Simulation summary

At the hybrid DFT (HSE06) level, the Ti_{Cr} defect in β-chromium heminitride (1 of 18 replaced) (remark: doubtful: it includes the strain energy of another functional's geometry) shows an energy of substitution of -3.07 eV.
According to r2SCAN+D4, the Cu_{Zn} defect (site 4 of 4) in Zn4Hg3Te7 in Cm (1 of 12 replaced) has an energy of substitution of 1.12 eV.
At the TM level, the S_{Sb} defect (site 5 of 5) in In7P2Sb5 in P1 (1 of 10 replaced) (remark: doubtful: it includes the strain energy of another functional's geometry) shows an energy of substitution of -0.36 eV.
According to DFT (LDA), Si substituting for Cu (site 1 of 2) in Cu3SbS4 in Pmn21 (1 in 12) (remark: doubtful: it includes the strain energy of another functional's geometry) has an energy of substitution of -0.47 eV.
At the r2SCAN+rVV10 level, the Mn_{Ir} defect (4-fold site) in CuIr3La2P4 in C222 (1 of 9 replaced) (remark: doubtful: it includes the strain energy of another functional's geometry) shows an energy of substitution of -0.16 eV.
According to DFT (PBEsol), the Cl_{O} defect (3-fold site) in GaMn2InO6 in R3 (1 of 24 replaced) has an energy of substitution of 3.15 eV.
According to MACE-MPA-0 (machine-learned potential), the Zn_{Al} defect (site 1 of 3) in Al9Mg5 in R-3m (1 of 36 replaced) has an energy of substitution of -0.13 eV.
According to DFT (PBEsol), Al substituting for Ge (site 6 of 8) in SnGe8Si3 in P1 (1 in 16) has an energy of substitution of 0.46 eV.
At the DFT (PBEsol) level, the Ge_{P} defect in LiHAlPO5 in P-1 (1 of 4 replaced) shows an energy of substitution of 5.33 eV.
At the DFT (r2SCAN) level, the Zn_{Al} defect (4-fold site) in C2A in Fmmm (1 of 8 replaced) shows an energy of substitution of 5.81 eV.
According to MS-B86bl, Y substituting for Nb in B-Nb2O5 in C2/c (1 in 8) (remark: doubtful: it includes the strain energy of another functional's geometry) has an energy of substitution of 2.55 eV.
According to WC, the Te_{S} defect in ordered Cs2S0.5Se0.5 in R-3m (1 of 4 replaced) (remark: doubtful: it includes the strain energy of another functional's geometry) has an energy of substitution of 0.25 eV.
At the hybrid DFT (HSE06) level, Pd substituting for Pt in SrMgHfPt2 in I-4m2 (1 in 10) shows an energy of substitution of 0.84 eV.
At the r2SCAN+SOC level, the Mg_{Sr} defect in Pd2PtSrAs in C2/m (1 of 6 replaced) (remark: doubtful: it includes the strain energy of another functional's geometry) shows an energy of substitution of 1.70 eV.
At the optPBE-vdW level, Se substituting for O (next to 1 Ni and 2 W) in NiWO4 in P2/c (1 in 16) (remark: not the ground state; doubtful: it includes the strain energy of another functional's geometry) shows an energy of substitution of 4.83 eV.
According to MACE-MPA-0+D3(BJ) (machine-learned potential), the Br_{S} defect (site 4 of 4) in ReVW2S8 in Pmm2 (1 of 16 replaced) has an energy of substitution of 0.34 eV.
According to hybrid DFT (HSE06), the Pb_{Ge} defect in Fe6BGe2 in P-62m (1 of 6 replaced) (remark: doubtful: it includes the strain energy of another functional's geometry) has an energy of substitution of 1.98 eV.
According to DFT (r2SCAN), Cd substituting for Tl (site 1 of 2) in Tl6SI4 in P4/mnc (1 in 24) has an energy of substitution of 1.15 eV.
According to hybrid DFT (HSE06), Sn substituting for Si in Y4SiPTe2 in P2/m (1 in 4) has an energy of substitution of 0.49 eV.
At the BEEF-vdW level, Ag substituting for In in Ca2Zn3In in Cm (1 in 4) (remark: doubtful: it includes the strain energy of another functional's geometry) shows an energy of substitution of 0.24 eV.
At the MACE-MPA-0 (machine-learned potential) level, In substituting for Pd (8-fold site) in Sr2CaPd3Sb4 in C222 (1 in 9) shows an energy of substitution of 0.42 eV.
According to SOGGA11, the Al_{Si} defect (5-fold site) in ZnAu4Sr2Si3 in C222 (1 of 9 replaced) (remark: doubtful: it includes the strain energy of another functional's geometry) has an energy of substitution of -0.59 eV.
According to hybrid DFT (HSE06), the Al_{Zn} defect (5-fold site) in Zn3Pt4ScSr2 in C222 (1 of 9 replaced) (remark: doubtful: it includes the strain energy of another functional's geometry) has an energy of substitution of -1.00 eV.
At the hybrid DFT (HSE06) level, Zr substituting for U in UFeC2 in P4/nmm (1 in 8) (remark: doubtful: it includes the strain energy of another functional's geometry) shows an energy of substitution of -0.31 eV.
According to MACE-MPA-0 (machine-learned potential), the Fe_{Ag} defect in hcp metallic silver (1 of 36 replaced) has an energy of substitution of 1.39 eV.
According to hybrid DFT (HSE06), the S_{Se} defect in Ni3MnSe4 in P-43m (1 of 16 replaced) has an energy of substitution of -0.30 eV.
At the vdW-DF2 level, the Mg_{Ga} defect in indium gallium zinc oxide in R3m (1 of 4 replaced) (remark: doubtful: it includes the strain energy of another functional's geometry) shows an energy of substitution of -1.03 eV.
At the AM05 level, the Ta_{V} defect in VNbO5 in Pnma (1 of 4 replaced) (remark: doubtful: it includes the strain energy of another functional's geometry) shows an energy of substitution of -1.14 eV.
According to DFT (r2SCAN), the Mg_{Zn} defect in wurtzite zinc telluride (1 of 18 replaced) has an energy of substitution of -0.88 eV.
At the DFT (PBEsol) level, the P_{Se} defect (4-fold site) in Cd3PbSe2Te2 in Cm (1 of 8 replaced) shows an energy of substitution of 1.49 eV.
At the hybrid DFT (HSE06) level, the Ta_{W} defect in ReMoW2S8 in Imm2 (1 of 4 replaced) (remark: doubtful: it includes the strain energy of another functional's geometry) shows an energy of substitution of -1.20 eV.
At the DFT (r2SCAN) level, B substituting for O in Ti6O in C2/m (1 in 4) shows an energy of substitution of 5.84 eV.